| Crystal | System | Functional | Remark | Result |
|---|---|---|---|---|
| monoclinic HfO$_2$ | Sc replacing Hf next to Sc replacing Hf (ScHf–ScHf), charge -1, spin 1/2, about C1 symmetry, nucleus: O with 3 Hf at 2.04 to 2.18 Å, 2.71 Å from the atom with the most spin | DD-PBE0 on HSE06 geometries | this charge is never the stable one; the sign means little, as η is near 1 | electric quadrupole interaction constant eQV_zz/h of O-17 1.39 MHz |
| alpha-Al$_2$O$_3$ | La replacing Al next to Ca replacing Al (LaAl–CaAl), charge 0, spin 1/2, about C1 symmetry, nucleus: O with 3 Al at 1.86 to 1.96 Å and 1 Ca at 2.47 Å, with the most spin | r2SCAN on HSE06 geometries | - | electric quadrupole interaction constant eQV_zz/h of O-17 -5.94 MHz; integrated spin magnetization in the atom's Voronoi volume 0.429 electrons |